Simulation summary

With r²SCAN, we obtain for CuAg2Zn4 [C2/m] an occupation n_3d per Cu atom of 9.8, a centre of gravity of the occupied Cu 3d states with respect to the Fermi energy of -3.19 eV, an occupation n_4d per Ag atom of 9.9, a centre of gravity of the occupied Ag 4d states with respect to the Fermi energy of -5.26 eV, an occupation n_3d per Zn atom of 10 and a centre of gravity of the occupied Zn 3d states with respect to the Fermi energy of -7.79 eV.

Calculations on Tl3TmY2S6 [C2/m] with r²SCAN+rVV10 yield a cell volume per atom of 25 Å³ per atom.

Calculations on K3BiPu3Se8 [R-3m] with r²SCAN+rVV10 yield an occupation n_3p per K atom of 6.0, a centre of gravity of the occupied K 3p states with respect to the Fermi energy of -13.91 eV, an occupation n_6s per Bi atom of 2.0, a centre of gravity of the occupied Bi 6s states with respect to the Fermi energy of -10.21 eV, an occupation n_6p per Bi atom of 2.2 and an occupation n_6d per Pu atom of 2.1.

With r²SCAN, we obtain for ScSeS [P-1] an energy separation between the two highest valence bands of 0.49 eV.

Calculations on Li4Ni3Cr3Te2O16 [Cm] with r²SCAN+U yield a magnetization of 0.059 T and a spin polarization at E_F of -10 %.

Calculations on C15 NbCo2 [Fd-3m] with r²SCAN yield an interband imaginary permittivity ε″ at 3 eV of 29 and an interband imaginary permittivity ε″ at 5 eV of 9.2.

Calculations on SrCoAl2 [Cmcm] with r²SCAN yield a color coordinate L* of 73, a CIELAB red-green coordinate a* of 7, a CIELAB b* of 9 and a chroma (C*_ab) of 11.

With HSE, we obtain for RbAgHfSeS2 [P2_1/m] a computed E_g (direct) of 1.89 eV, a computed band gap with SOC of 1.79 eV and a computed min. direct gap (incl. SOC) of 1.88 eV.